First-principles data

## FeCoGaAl in Pmmm
r2SCAN meta-GGA results
states at the Fermi level: 0.41 per eV per atom

## tetragonal GdKTe₄ in P4/nbm
r²SCAN+rVV10 results
largest spin moment within a sphere: 7.07 μB

## monoclinic BaNi₂S₄ in P2₁/m
r2SCAN meta-GGA results
elastic constant (C46): -1.9 GPa

## tetragonal HfPdZr in P4/mmm
r2SCAN meta-GGA results
bulk modulus: 137 GPa